When the SiO₂(1 nm)/HfO₂(2.2 nm)/MoC heterostructure whose capping plane includes 2 Y and whose contact plane includes 2 Ta and 2 Ti atoms is calculated with VASP (PBE), the V_T is 0.0893 V, the log10(J_G) is -6.45 A/cm² and the effective work function (EWF) is 4.32 eV.
When the TiN-gated HfO₂/SiO₂ bilayer (2.2 nm/0.7 nm) containing 3 cap-plane Al along with 3 O-plane and 4 contact-plane vacancies is calculated with our DFT code (PBE), the V_T is 0.789 V, the log10(J_G) is -9.79 A/cm², the channel sheet density N_s is 0.0210 10¹²/cm², the effective work function (EWF) is 5.00 eV and the interfacial work of separation is 5.75 J/m^2.
We ran our DFT code (PBE) on TiC/2.9 nm HfO₂/0.4 nm SiO₂ (O plane: 3 N, contact plane: 3 Al + 1 Ga) and found that its V_T is 0.604 V, its log10(J_G) is -9.15 A/cm², its channel sheet density N_s is 1.43 10¹²/cm², its effective work function (EWF) is 4.81 eV and its interfacial work of separation is 5.71 J/m^2.
When TaC on 2.6 nm HfO2 and 0.4 nm SiO2, oxygen plane with 2 N is calculated with our DFT code (r²SCAN), the V_T is 0.00467 V, the log10(J_G) is -4.36 A/cm² and the effective work function (EWF) is 4.21 eV.
We ran VASP (PBE) on the HfN electrode on a bilayer dielectric of 2.6-nm-thick HfO₂ and 0.5-nm-thick SiO₂ with 2 carbon and 1 nitrogen atoms in the oxygen plane and 2 of the second-plane sites unoccupied and found that its V_T is -0.0987 V, its log10(J_G) is -4.40 A/cm² and its effective work function (EWF) is 4.11 eV.